{"compound": "zinc-blende InP", "space_group": "F-43m", "system": "+2.4% uniaxial strain along [111], other dimensions held", "method": "HSE03", "calculated VBM–CBM gap [eV]": 1.07, "experiment": "unstrained InP (cubic (-43m), F-43m): band gap = 1.35 eV"}